First-principles data

wurtzite ZnO [P63mc], Ag on Zn's site next to S on O's site, charge 0, spin 1/2, about C3v symmetry, nucleus: Zn with 4 O at 1.97 to 2.02 Å, 4.69 Å from the atom with the most spin by PBEsol on HSE06 geometries (remark: the isotropic part lacks core polarization) → isotropic ⁶⁷Zn hyperfine coupling a 5.23 MHz, axial ⁶⁷Zn hyperfine coupling b (A∥ = a + 2b) 0.69 MHz